Within HSE06, a neutral Cu vacancy (6-fold site) in YCu6Ge2 (P4/mmm) (36-atom cell) is found to have a density of states within about 0.4 eV of the Fermi level of 0.262 states/eV per atom. Ni3In (P63/mmc) was studied in WC, where its density of states within about 0.4 eV of the Fermi level equals 1.174 states/eV per atom, its spin polarisation near the Fermi level equals -21.08 % and its largest spin moment on one atom equals 0.177 μB. Ba2AgZn3Sb4 (C222) was studied in PBEsol, where its density of states within about 0.4 eV of the Fermi level equals 0.255 states/eV per atom. The point defect Pt_{Co} (site 1 of 3) in Sc6IrCo5 (C2/m) (1 in 15) was studied in BEEF-vdW, where its density of states within about 0.4 eV of the Fermi level equals 0.459 states/eV per atom, its spin polarisation near the Fermi level equals 21.02 % and its largest spin moment on one atom equals 0.533 μB. Sc6As2P3S (P-1) was studied in r2SCAN, where its density of states within about 0.4 eV of the Fermi level equals 0.197 states/eV per atom. CaLa2In9 (P4/mmm) was studied in r2SCAN, where its density of states within about 0.4 eV of the Fermi level equals 0.485 states/eV per atom. Ti2V13W12 (I4/mmm) (close pair) was studied in r2SCAN, where its density of states within about 0.4 eV of the Fermi level equals 1.060 states/eV per atom and its interaction energy of the pair (negative for attraction) equals -0.047 eV. The point defect Al_{Ge} in ordered Sn0.4Ge0.2Si0.4 (C2/m) (1 in 6) was studied in rev-vdW-DF2, where its density of states within about 0.4 eV of the Fermi level equals 0.151 states/eV per atom. Zr9Mo3PdRh5 (P-31m) (middle pair) was studied in HSE03, where its density of states within about 0.4 eV of the Fermi level equals 0.472 states/eV per atom. A neutral C interstitial in Rh2ZnIn5 (P42/m) (32-atom cell) was studied in HISS, where its density of states within about 0.4 eV of the Fermi level equals 0.216 states/eV per atom. Pt substituting for Pd (12-fold site) in ZrPd7As2 (Fmmm) (1 in 21) was studied in MVS, where its density of states within about 0.4 eV of the Fermi level equals 0.420 states/eV per atom. Within HSE06, the neutral point defect v_{Bi} in ZrBi (P213) (32-atom cell) is found to have a density of states within about 0.4 eV of the Fermi level of 0.472 states/eV per atom. Within r2SCAN, TiV5Sn2O2 (Amm2) is found to have a density of states within about 0.4 eV of the Fermi level of 0.694 states/eV per atom. HfZr3NbN5 (I4mm) was studied in TM, where its density of states within about 0.4 eV of the Fermi level equals 0.358 states/eV per atom. Sb substituting for Si in Mg2Si (Pnma) (1 in 16) was studied in MS-PBEl, where its density of states within about 0.4 eV of the Fermi level equals 0.164 states/eV per atom. Within HSE06, the point defect Ge_{Al} (next to 4 Al, 2 Ir and 6 Pt) in IrPt2Al3 (Fmmm) (1 in 12) is found to have a density of states within about 0.4 eV of the Fermi level of 0.179 states/eV per atom. Within HSE06, As substituting for Ge in FeGe2 (I4/mcm) (1 in 16) is found to have a density of states within about 0.4 eV of the Fermi level of 0.237 states/eV per atom, a spin polarisation near the Fermi level of 32.90 %, a net spin moment of the cell of 17.27 μB and a largest spin moment on one atom of 2.649 μB. Within r2SCAN, the point defect Fe_{Cu} (site 2 of 2) in BaCu3O4 (Cmmm) (1 in 12) is found to have a density of states within about 0.4 eV of the Fermi level of 0.153 states/eV per atom, a spin polarisation near the Fermi level of 22.21 %, a net spin moment of the cell of 6.8 μB and a largest spin moment on one atom of 2.880 μB. Within TM, Zr4O (R-3) is found to have a density of states within about 0.4 eV of the Fermi level of 0.678 states/eV per atom. Within r2SCAN, YMn8Fe4 (Immm) (remark: doubtful) is found to have a density of states within about 0.4 eV of the Fermi level of 0.746 states/eV per atom, a spin polarisation near the Fermi level of -6.10 % and a largest spin moment on one atom of 3.752 μB. The neutral point defect v_{Rh} (next to 9 Rh and 3 W) in WRh5 (P-62m) (36-atom cell) was studied in PBEsol, where its density of states within about 0.4 eV of the Fermi level equals 1.003 states/eV per atom. The point defect Pd_{Mo} in A15 Mo3Pt (Pm-3n) (8.33% Pd) was studied in PBEsol (remark: doubtful), where its density of states within about 0.4 eV of the Fermi level equals 0.849 states/eV per atom. Within r2SCAN+rVV10, the point defect Ag_{Cu} in ScCu4In (F-43m) (1 in 16) is found to have a density of states within about 0.4 eV of the Fermi level of 0.199 states/eV per atom. Within HISS, the point defect B_{C} in ZrTiCSe (P63mc) (1 in 8) is found to have a density of states within about 0.4 eV of the Fermi level of 0.190 states/eV per atom.